First-principles data

formula  symmetry  theory  remark  formation energy [eV per atom]
GeCSn₁₄  No. 216  LDA  doubtful: it includes the strain energy of another functional's geometry  0.24
TiP-type HfAs  P63/mmc  MACE-MPA-0 (machine-learned potential)  -  -0.99